{"formula": "amorphous In-Ga oxide (In:Ga = 2:1)", "case": "O atom (bonded to 3 In and 1 Ga at 1.94 to 2.51 Å), defect-free, quenched sample 1", "xc": "r2SCAN with semicore states", "remark": "such values missed their lab check; a learned potential made the glass", "NQCC C_Q for ¹⁷O [MHz]": -2.73}
{"formula": "Al on Ir's site in amorphous Ir45Ta55", "case": "mean over sites", "xc": "PBEsol on r2SCAN geometries", "remark": "not checked against measurements; a learned potential made the glass; only 2 sites gave a value", "substitution energy with bulk Al and bulk Ir as reference states [eV]": 0.07}
{"formula": "amorphous In-Ga-Zn-O (In:Ga:Zn = 1:3:6)", "case": "In atom (neighbours O at 2.09, 2.19, 2.21, 2.26, 2.32 and 2.34 Å; nearest metal Zn at 3.00 Å; 5.55 Å from the defect) at an O vacancy (charge +1; the missing O was bonded to 1 In, 1 Ga and 1 Zn; nearest metals In at 2.1 Å, Ga at 2.2 Å, Zn at 2.4 Å, Zn at 3.2 Å and Ga at 3.2 Å)", "xc": "LAK on r2SCAN geometries", "remark": "a learned potential made the glass; it may ionize in a larger cell; this form is never the stable one in HSE06", "Ns↑ − Ns↓ in the atom's PAW sphere [electrons]": 0.006, "spin-up minus spin-down p occupancy of the atom's PAW sphere [electrons]": 0.003, "d-orbital spin population in the atom's PAW sphere [electrons]": 0.000}
{"formula": "free-standing (0001) film of 12 cation layers cut from layered hexagonal (P63/mmc) AlN", "case": "indexed on a 3.3 × 3.3 × 4.1 Å cell, bare", "xc": "r2SCAN on r2SCAN+rVV10 geometries", "remark": "not checked against measurements", "surface energy (mean of both faces) [J/m²]": 0.96, "E_rel (ref. bulk WZ, P63mc) [meV per cation]": 315.4, "energy of the crystal that it was cut from relative to the bulk wurtzite (P63mc) phase [meV per cation]": 221.8, "absolute vacuum-level difference between the two surfaces [eV]": 0.00}
{"formula": "isolated slab with 6 metal-atom layers built from bulk ferroelectric Pca21 Hf0.5Zr0.5O2 in the (001) orientation", "case": "polar axis c, Hf and Zr in alternate planes, with 1 × (F⁻ added on the positive face and H⁺ added on the negative face) per 26 Å² cell", "xc": "PBEsol on r2SCAN+rVV10 geometries", "remark": "not checked against measurements; rough, as the bare film leaves this phase", "adsorption energy ΔE_ads of HF on the bare slab, normalized per pair of surface charges added (negative if stabilizing) [eV]": -1.401}
{"formula": "ZnInGaO4", "sg": "R3m", "case": "Ca on Ga's site", "xc": "HSE06", "remark": "not checked against measurements", "ZPL (e⁻ capture at q = 0) [eV]": 2.46, "relaxation energy E_rel (electron capture, initial charge 0) [eV]": 0.97, "average phonon energy ⟨ħω⟩ for electron trapping at a defect of charge 0 [meV]": 47, "HR factor S, lower limit (e⁻ capture, charge state 0)": 20.7, "classical barrier for nonradiative electron capture in the 0 charge state [eV]": 0.58, "peak emission energy Eem for electron capture at charge 0 (if radiative) [eV]": 1.49}
{"formula": "ruthenium monoaluminide", "sg": "Pm-3m", "case": "step running parallel to [011] on Al-terminated (100) terraces, unreconstructed, one layer high, from the vicinal (6 -1 1) surface with terraces 12.6 Å wide, second lowest-energy edge termination in PBEsol at midway chemical potentials, whose least coordinated atom is Al with 4 neighbours, with 1 more Al atom per period than the crystal and its terraces would have", "xc": "RPBE on rescaled PBEsol geometries", "remark": "such dipoles came out smaller than the few measured ones", "dipole moment per step-edge period μ_step (positive for a work function decrease) [D]": -0.681}
{"formula": "dissociation of PClBr2 into PBr2 and Cl in the gas phase", "xc": "r2SCAN-D4//ωB97X-D3(BJ)", "remark": "not checked against measurements", "bond dissociation energy (BDE) at 0 K [eV]": 3.17}